According to detailed balance with unit sticking on r2SCAN+rVV10//rev-vdW-DF2, Ir(EtCp)(chd) adsorbed on Ir(111) (chd: 1,3-cyclohexadiene) (remark: the same calculation in rev-vdW-DF2 missed its lab check on binding energies) has a log10 k_des (s⁻¹) at 200 °C of 0.5, a log10 k_des (s⁻¹) at 300 °C of 3.6 and a log10 k_des (s⁻¹) at 400 °C of 5.8.
According to r2SCAN+rVV10, FE Hf0.5Zr0.5O2(111) (Pca2_1) between (111)-oriented rhodium plates with no voltage across them (6 cation planes thick, ordered alloy, fcc Rh strained to fit the film, abrupt single-domain model, polarization counted from cubic fluorite, polarized from bottom to top, with one O vacancy just under cation plane 2 from the bottom (by its place in the cubic fluorite), on a site that is fourfold in the bulk, one per 45 Å², neutral cell, planes counted from the interface that the polarization points away from) (remark: not checked against measurements; the defect is spread over several sites) has a layer-resolved density of states at E_F for cation layer 1 of 0.075 per eV per cation, a layer-resolved density of states at E_F for cation layer 2 of 0.0030 per eV per cation, a layer-resolved density of states at E_F for cation layer 3 of 0.00013 per eV per cation, a layer-resolved density of states at E_F for cation layer 4 of 0.00023 per eV per cation, a layer-resolved density of states at E_F for cation layer 5 of 0.0046 per eV per cation and a layer-resolved density of states at E_F for cation layer 6 of 0.079 per eV per cation.
According to harmonic transition-state theory on rev-vdW-DF2, MoO2Cl* → MoOCl* + O* on the Mo/Si-terminated (110) surface of tetragonal MoSi2 (remark: this method missed its lab check on barriers) has a log10(k_1/s⁻¹), forward step, T = 200 °C of 9.7, a log10(k_1/s⁻¹), forward step, T = 300 °C of 10.1, a log10(k_1/s⁻¹), forward step, T = 400 °C of 10.4 and a log10 of the reverse rate coefficient in s⁻¹ per surface site at 300 °C, for unit coverages of the reacting species of 7.5.
At the HSE level, an adatom of O on free-standing monolayer 1T-ZrS2 (remark: a charge is only barely stable) shows a favoured charge state q for E_F in the middle of the gap of 0.00 e, a maximum stable charge state of 2 e and a q_min (stable charge states) of 0.00 e.
According to r2SCAN-D4//ωB97X-D3(BJ), the reaction SiCl(NH2)(g) + e⁻ → SiCl(g) + NH2⁺(g) + 2e⁻ (remark: not checked against measurements) has a thermochemical threshold at 0 K of 15.40 eV.
At the PBEsol on r2SCAN geometries level, the recoil ejection of O from the surface of ZrO2(-111) (monoclinic, fluorinated, 18.0 F/nm²) (O bonded to 3 Zr atoms of the slab and 1.89 Å lower than the highest atom, initial velocity along the outward normal, 1.33 nm² supercell, T = 0 K) (remark: not checked against measurements) shows an energy to remove a neutral O atom to infinity without relaxation of 9.85 eV.
At the DD-PBE0 on HSE06 geometries level, V_N-H_i in β-Si3N4 (charge -1, spin 1/2, on the N site with 3 Si at a mean 1.74 Å, about C1 symmetry, nucleus: H with 2 Si at 1.58 to 1.71 Å, part of the defect, 1.58 Å from the atom with the most spin) (remark: this charge is never the stable one) shows an isotropic component of the ¹H hyperfine tensor of 21.3 MHz, a ¹H anisotropic hyperfine constant b (A∥ = a + 2b) of -7.05 MHz and a spin-up minus spin-down electron count in the atom's Voronoi cell of 0.085 electrons.
At the r2SCAN+rVV10 level, the 180° polarization domain wall on (10-10) in wurtzite-structure CuI (IDB*-type zigzag inversion domain boundary) (remark: not checked against measurements; a lower form on the path isn't counted) shows a domain wall energy per unit area of -16.9 mJ/m², a domain-wall motion barrier per unit wall area of 132.9 mJ/m² and an activationless field for motion of the whole domain wall at 0 K of 31 MV/cm.
At the B2GP-PLYP-D3(BJ)//ωB97X-D3(BJ) level, the gas-phase dissociative ionization e⁻ + SiFCl2Br → SiCl2Br⁺ + F + 2 e⁻ (remark: not checked against measurements) shows a thermochemical threshold at 0 K of 14.19 eV.
At the rev-vdW-DF2//r2SCAN+rVV10 level, the reaction O-H* + MoO2Cl2 → O-MoO2Cl* + HCl at a full inhibitor layer of acetic acid (bound by AcOH + OH* → C2H3O2* + H2O; 5.7 per nm²), less one molecule per cell, on wurtzite CoO(0001) with 5.7 bridging OH per nm² (a model of native cobalt oxide) (1.40 nm² surface unit cell) (remark: not checked against measurements; this method nearly closes the oxide's gap) shows a reaction energy with the products still adsorbed, referenced to the separated reactants of -1.21 eV and a ΔE_r for non-interacting reactants going to non-interacting products of -0.82 eV.
At the r2SCAN-D4//ωB97X-D3(BJ) level, the gas-phase dissociative electron attachment e⁻ + ZnMe(SiH3) → ZnMe + SiH3⁻ (remark: not checked against measurements) shows a thermochemical threshold at 0 K of 1.55 eV.
At the r²SCAN level, substitutional W on the Pt site at the (111) intrinsic stacking fault in cubic Pt in #225 shows a tungsten Bader net charge at the nearest site to the fault plane of 1.52 e, a shortest interatomic distance from W at the site adjacent to the fault plane (closest site) of 2.747 Å, a Bader charge of W far from the fault of 1.53 e, a shortest interatomic distance to W at a site far from the fault of 2.732 Å and a relaxation volume far from the fault of -0.1 Å3.
According to ωB97M-V//ωB97X-D3(BJ), the gas-phase dissociative ionization e⁻ + GaH(OH2) → Ga(OH2) + H⁺ + 2 e⁻ (remark: not checked against measurements) has a thermochemical threshold at 0 K of 16.33 eV.
According to rev-vdW-DF2, MoNF4* → MoNF3* + F* on the Mo/N-terminated β-Mo2N(001) surface (remark: this method puts whole depositions too far uphill) has a ΔE_rxn (species adsorbed separately) of -0.57 eV.
At the HSE06 on r2SCAN geometries level, an In atom (bonded to 6 O; 3.67 Å from the defect) at an O vacancy holding one H (charge +1; as H on metal; the missing O was bonded to 1 In, 1 Ga and 1 Zn; nearest metals Ga at 1.7 Å, Zn at 2.1 Å, In at 2.1 Å, In at 3.6 Å and In at 3.8 Å) in amorphous indium gallium zinc oxide with an atomic ratio of In:Ga:Zn = 2:1:1 (remark: such values missed their lab check, which had only other elements; a learned potential made the glass) shows a ¹¹⁵In nuclear quadrupole coupling constant (C_Q) of -117 MHz.
At the RPBE level, Rh_5/RuAl(110) (clean surface) (lowest-energy structure found, unreacted with the surface) (remark: the same calculation in r2SCAN+rVV10 missed its lab check; a larger cell may hold a lower, longer shape) shows a cluster binding energy per atom vs. separated adatoms on the surface (positive = bound) of 0.31 eV, an energy cost of splitting off one atom as an isolated adatom of 0.60 eV, an energy per atom relative to the bulk metal of 0.35 eV, an energy released per atom on forming the adsorbed cluster from free gas-phase atoms (positive if exothermic) of 4.64 eV and a fragmentation energy into adsorbed clusters of 3 and 2 atoms of 0.41 eV.
According to rev-vdW-DF2 with HSE06 band edges, the Bi_C defect in diamond (C) (μ_i = μ_i(pure element) for every species) (remark: not converged with the cell's size; not checked against measurements) has a formation energy (E_F = E_g/2) of 18.67 eV and a favored charge state for the Fermi level at the gap center of 1 e.
According to r2SCAN+rVV10 on rev-vdW-DF2 geometries, an ordered monolayer of the carboxylic acid C12H24O2 (R-COOH → RCOO* + ½ H2, R = undecyl) on (111) face of bare copper (remark: this kind of calculation missed its lab check) has a packing density with the lowest energy per molecule among 3.64, 4.55 and 5.21 of 5.21 molecules/nm².
At the PBEsol on r2SCAN geometries level, the generalized stacking fault at half of the 1/6[11-2] displacement on (111) in a random fcc Cu0.25Au0.75 alloy (without solute segregation) (remark: not checked against measurements) shows a generalized stacking fault energy of 113 mJ/m².
According to r2SCAN+rVV10, polar orthorhombic (Pca21) HfO2 with Sc on 6.25% of the cation sites and Nb on 6.25% of the cation sites (fully relaxed, one Hf28Sc2Nb2O64 SQS, uniform shift-across (SA) switching path through Pbcm, O passing through the cation planes) (remark: this method missed its lab check; real films switch at far lower fields) has an intrinsic E_c from the steepest slope of the path (forward) of 17.1 MV/cm and a homogeneous-switching coercive field from the path's steepest slope, backward of 17.0 MV/cm.
According to r2SCAN ΔSCF on r2SCAN+rVV10 geometries, a surface Hf atom (bonded to 6 O, and to N of the adsorbate; 1.4 Å below the adsorbate-free surface's top heavy atom) beside intact adsorbed ZrCp(NMe2)3 on a-HfO2 with OH coverage of 6.7 nm⁻² (areal coverage of 0.84 per square nanometer) (remark: its lab check passed, but had no case like this; one small patch, and a learned potential made the glass; a bond of the surface opens; less sure for a transition metal in a compound) has a hafnium 4f7/2 core-electron binding energy shift (ΔCEBE) from the same level in the substrate of 0.56 eV, an initial-state part of BE(Hf 4f7/2) − BE(substrate Hf 4f7/2) of 0.44 eV and a final-state relaxation term in BE(Hf 4f7/2) − BE(substrate Hf 4f7/2) of 0.12 eV.
According to scalar-relativistic CCSD(T), an isolated pair of neutral Li and Ca atoms (lowest electronic state found, relative to the separate atoms) (remark: not checked against measurements) has a two-body interaction energy at 0.7 Å separation of 80.58 eV, a two-body interaction energy at 0.8 Å separation of 55.55 eV, a two-body interaction energy at 0.9 Å separation of 38.22 eV, a two-body interaction energy at 1 Å separation of 26.23 eV, a two-body interaction energy at 1.1 Å separation of 18.19 eV and a two-body interaction energy at 1.2 Å separation of 12.89 eV.
According to r²SCAN, Zn_Ga-V_Ga in beta-Ga2O3 in #12 (at the global minimum of its migration energy profile) (remark: the pair may not be bound; a rival form or path lies close; not checked against measurements) has a min eig(P_ij), elastic dipole tensor, q = -4, E_F − E_VBM = 0 (positive for expansion) of 1.8 eV, an intermediate principal double-force moment of the defect (elastic dipole, positive = expansive), charge -4, Fermi level at the top of the valence band of 11.2 eV and a largest elastic dipole eigenvalue at charge -4, Fermi energy at the valence-band maximum (positive if the lattice expands) of 15.2 eV.
At the r2SCAN-D4//ωB97X-D3(BJ) level, the gas-phase dissociation SiMe3(NiPr2) → SiMe3 + NiPr2 (remark: not checked against measurements) shows a bond strength (BDE, 0 K) of 3.54 eV.